{"formula": "M-phase (P21/c) ZrO₂ (111) film with 6 layers of metal ions and vacuum on both sides", "case": "without passivation, 1 Si_Zr per 49 Å² cell, dopants in the top cation layer", "xc": "r²SCAN+rVV10", "remark": "this method missed its lab check", "ΔE_seg of Si from the film centre (favourable if < 0) [eV per Si]": -1.670}